DFT results

[rev-vdW-DF2//r²SCAN+rVV10] bare Ru(0001) surface, reaction NiCp2 → C10H9Ni* + H* (by C-H scission; NiCp2 = bis(cyclopentadienyl)nickel) at a full inhibitor layer of aniline (bound by aniline → C6H6N* + ½ H2; 1.9 per nm²), less one molecule per cell,, 1.57 nm² surface unit cell (remark: not checked against measurements): reaction energy (from the separated reactants to the adsorbed products) = -3.53 eV
[optB88-vdW//r²SCAN+rVV10] pristine TiN(100), reaction [C6H12S]H* + RuO4 → [C6H12S]ORuO2(OH)* at a full inhibitor layer of hexanethiol (bound by HexSH → C6H13S* + ½ H2; 5.6 per nm²), 1.78 nm² surface unit cell (remark: not checked against measurements): reaction energy (from the separated reactants to the adsorbed products) = -1.19 eV
[transition-state theory on rev-vdW-DF2//r²SCAN+rVV10] α-cristobalite SiO2(101) with 4.9 Si-H per nm², reaction Ru(PhEt)(Et-chd) → RuC16H22(H)* (in which its Ru-C bond parts, with what it took from the surface in brackets; Ru(PhEt)(Et-chd) = (1-ethyl-1,4-cyclohexadiene)(ethylbenzene)ruthenium), 1.63 nm² cell, gas at 10 Pa (remark: this method missed its lab check on sticking probabilities; a lower path may exist; the product can fall back, so it assumes a further step that takes 1 s; with estimated vibrations): log10 of the net rate per site in s⁻¹, ignoring competing reactions (150 °C) = -13.4, log10 of the net rate per site in s⁻¹, ignoring competing reactions (250 °C) = -11.0, log10 of the net rate per site in s⁻¹, ignoring competing reactions (350 °C) = -10.6, log10 of the net rate per site in s⁻¹, ignoring competing reactions (450 °C) = -11.0
[transition-state theory on r²SCAN+rVV10] bare c-TaN(100) (distorted), reaction MoCl5 → MoCl4* + Cl* at a full inhibitor layer of pyridine (bound by pyridine → C5H4N* + ½ H2; 5.2 per nm²), supercell area 1.54 nm², p_gas = 10 Pa (remark: not checked against measurements; each molecule is taken to wait as the bound ion; from a constrained structure, not a true saddle; its electronic state is in doubt; the adsorbed precursor is ionized, so this holds only at about one per cell; the ideal slab's distortion is peculiar to this cell; the reference layer relaxed to a lower form; with estimated vibrations): Arrhenius activation energy of the reaction from the adsorbed state (400 °C) = 1.29 eV, log10 of the prefactor of the reaction from the adsorbed state in s⁻¹ (400 °C) = 10.4, log10 of the rate constant of the reaction from the adsorbed state in s⁻¹ (400 °C) = 0.8, log10 of the forward rate per site in s⁻¹, ignoring the reverse reaction (400 °C) = 0.8
[r²SCAN+rVV10] amorphous HfO2 film surface with an areal OH density of 6.7/nm², reaction [C6H4N3]* + Hf(NMe2)4 → NMe2* + [C6H4N3]Hf(NMe2)3* (Hf(NMe2)4 = tetrakis(dimethylamido)hafnium) at a full inhibitor layer of benzotriazole (bound by benzotriazole + OH* → C6H4N3* + H2O; 4.2 per nm²), 1.19 nm² surface unit cell (remark: not checked against measurements; a product has no bond to the surface, and might desorb; one patch of a glass that a learned potential made): reaction energy (from the separated reactants to the adsorbed products) = -0.57 eV
[ωB97M-V//r²SCAN+rVV10] hydroxylated hexagonal La2O3(0001) (10.0 OH/nm²), reaction Ru(dmbd)(CO)3 → Ru(dmbd)(CO)2* + CO (Ru(dmbd)(CO)3 = tricarbonyl(2,3-dimethylbutadiene)ruthenium), 1.20 nm² surface unit cell (remark: r2SCAN+rVV10 missed its lab check on barriers; a lower path may exist; the slab has a lower form; the surface has many forms, and lower ones may exist): activation barrier (from the adsorbed state) = 1.58 eV, transition-state energy (relative to the separated reactants) = 0.71 eV
[rev-vdW-DF2//r²SCAN+rVV10] bare W(110) surface, reaction Hf(MeCp)2Me(OMe) → Hf(MeCp)2(OMe)* + Me* (Hf(MeCp)2Me(OMe) = methoxo(methyl)bis(methylcyclopentadienyl)hafnium) at a full inhibitor layer of aniline (bound by aniline → C6H6N* + ½ H2; 2.7 per nm²), less one molecule per cell,, 1.48 nm² surface unit cell (remark: not checked against measurements; a product has no bond to the surface, and might desorb): reaction energy (from the separated reactants to the adsorbed products) = -0.54 eV
[rev-vdW-DF2//r²SCAN+rVV10] H-terminated Si(110) (one H per top-layer Si atom), reaction Si-H* + HfCl4 → Si-HfCl3* + HCl, 1.25 nm² surface unit cell (remark: r2SCAN+rVV10 missed its lab check on barriers): activation barrier (from the adsorbed state) = 2.06 eV, transition-state energy (relative to the separated reactants) = 1.71 eV
[transition-state theory on ωB97M-V//r²SCAN+rVV10] amorphous Al2O3 with 7.2 × 10¹⁴ F atoms/cm², reaction F* + HfCl4 → Cl* + HfFCl3 at a full inhibitor layer of aniline (bound by aniline → aniline*; 0.9 per nm²), supercell area 1.11 nm², p_gas = 10 Pa (remark: not checked against measurements; in the adsorbed product the ligand only bridges to the surface; one patch of a glass that a learned potential made; the slab has a lower form; with estimated vibrations): log10 of the net rate per site in s⁻¹, ignoring competing reactions (150 °C) = 1.5, log10 of the net rate per site in s⁻¹, ignoring competing reactions (250 °C) = 4.0, log10 of the net rate per site in s⁻¹, ignoring competing reactions (350 °C) = 4.0
[transition-state theory on ωB97M-V//r²SCAN+rVV10] monoclinic ZrO2(-111) terminated by 4.5 bridging OH per nm² and carrying the product of the step O-H* + MoO2Br2 → O-MoO2Br* + HBr, H2 adsorbed, 1.33 nm² surface unit cell (remark: not checked against measurements): Arrhenius activation energy of molecular desorption (250 °C) = 0.10 eV, log10 of the rate constant of molecular desorption in s⁻¹ (150 °C) = 12.6, log10 of the rate constant of molecular desorption in s⁻¹ (250 °C) = 12.9, log10 of the rate constant of molecular desorption in s⁻¹ (350 °C) = 13.0, log10 of the rate constant of molecular desorption in s⁻¹ (450 °C) = 13.1
[transition-state theory on optB88-vdW//r²SCAN+rVV10] a-WO3 (4.1 OH nm⁻²), modelling the native oxide of tungsten, bearing the surface product of O-H* + MoO2Br2 → O-MoO2Br* + HBr, H2 adsorbed, supercell area 1.46 nm², p_gas = 10 Pa (remark: not checked against measurements; one patch of a glass that a learned potential made): log10 of the equilibrium fractional coverage by the intact molecule, ignoring reactions (250 °C) = -6.9
[transition-state theory on rev-vdW-DF2//r²SCAN+rVV10] bare Cu(111) surface, reaction Ru(EtCp)2 → C14H17Ru* + H* (by C-H scission; Ru(EtCp)2 = bis(ethylcyclopentadienyl)ruthenium) at a full inhibitor layer of imidazole (bound by imidazole → C3H3N2* + ½ H2; 6.1 per nm²), less one molecule per cell,, supercell area 1.48 nm², p_gas = 10 Pa (remark: not checked against measurements; with estimated vibrations): Arrhenius activation energy of the reaction from the adsorbed state (250 °C) = 2.07 eV, log10 of the rate constant of the reaction from the adsorbed state in s⁻¹ (250 °C) = -6.1, log10 of the reverse rate constant in s⁻¹ (250 °C) = 4.6, log10 of the reaction probability per collision (250 °C) = -19.5